Calculations on Au substituting for Ag in ScPd9Ag2 (P4/mmm) (1 in 8) with SG4 (remark: doubtful: it includes the strain energy of another functional's geometry) yield a substitution energy of -0.20 eV.

Calculations on a neutral silicon monovacancy (V_Si) (site 5 of 5) in Ge6Si5C3 (Cm) (supercell size: 28 atoms) with HSE06 yield a density of states N(E) averaged over approximately E_F ± 0.4 eV of 0.088 states/eV per atom.

Calculations on PbBiSbO6 (P312) with r2SCAN-L yield an effective mass of electrons of 0.48 m0.

Calculations on SrCaPb (Pnma) with MVS yield a calculated width of the largest electronic gap close to E_F of 0.895 eV and a calculated occupied-unoccupied gap of 0.895 eV.